Computed values

## ZrIrGa (space group Pnma)
r2SCAN results
average Bader volume of Zr: 13.6 Å^3
average Bader volume of Ir: 24.3 Å^3
average Bader volume of Ga: 13.8 Å^3

## CoZnF6 (space group R-3)
r²SCAN+U results
mean Bader effective charge Q_B of Zn: 1.60 e
mean Bader effective charge Q_B of Co: 2.02 e
mean Bader effective charge Q_B of F: -0.60 e

## NbKOCl4 (space group C2)
r²SCAN+rVV10 results
electron mass 4° off the c-axis: 0.97 m0
electron mass parallel to the b-axis: 8.1 m0
conduction-band effective mass 4° off the bc-plane normal: 20 m0

## MoZnMg2N4 (space group I-42m)
r2SCAN results
minimum molybdenum–nitrogen bond distance d_min: 1.86 angstrom
minimum zinc–nitrogen bond distance d_min: 2.06 angstrom
minimum magnesium–nitrogen bond distance d_min: 2.07 angstrom

## BiAg2O3 (space group Pnn2)
r2SCAN results
mean Bader effective charge Q_B of Ag: 0.56 e
mean Bader effective charge Q_B of Bi: 2.25 e
mean Bader effective charge Q_B of O: -1.12 e

## Ac2AsH3 (space group C2/m)
r2SCAN results
electron mass parallel to the b-axis: 0.24 m0
electron effective mass at 28° from c*: 0.36 m0
electron effective mass at 9° from [10−1]: 2.9 m0

## GeB3 (space group Imma)
r2SCAN results
B_0: 152 GPa

## IrGdH3 (space group Cmcm)
r2SCAN results
formation energy from the elements: -0.68 eV/atom

## Ga2NiY2 (space group C2/m)
r2SCAN results
Y 4d partial density of states at the Fermi level per eV per Y atom: 0.58
Ni 3d partial density of states at the Fermi level per eV per Ni atom: 0.44
Ga 4s partial density of states at the Fermi level per eV per Ga atom: 0.021
Ga 4p partial density of states at the Fermi level per eV per Ga atom: 0.45

## K2IF7 (space group C2/c)
r²SCAN with spin–orbit coupling results
magnitude of the valence-band spin splitting: 0.00 meV
coefficient α of the SOC-induced valence-band spin splitting: 0.00 eV Å
CB spin splitting: 0.00 meV
CB spin-splitting coefficient α: 0.00 eV Å

## GaRhTi2 (space group P4/mmm)
r2SCAN results
4p-projected electron count per Ga site in the occupied bands: 2.6
E_F-referenced center of mass of the occupied Ga 4p partial DOS: -3.09 eV

## Ba6RhPdAu (space group P-31c)
r2SCAN results
volume per atom: 44.8 Å³/atom

## Zn4Rh3Mn (space group P4/mmm)
r2SCAN results
formation energy from the elements: -0.38 eV/atom

## KMgIrCl6 (space group P-31c)
r²SCAN+rVV10 results
energy offset between the first and second valence bands: 0.00 eV

## NbFeCoIn (space group F-43m)
r2SCAN results
plasma energy: 3.38 eV
rms band velocity at the Fermi level: 3.85 ×10⁵ m/s
bulk resistivity × electron mean free path: 18.4 ×10⁻¹⁶ Ω m²

## Ir5WTa4 (space group P4/mmm)
r2SCAN results
formation energy from the elements: -0.57 eV/atom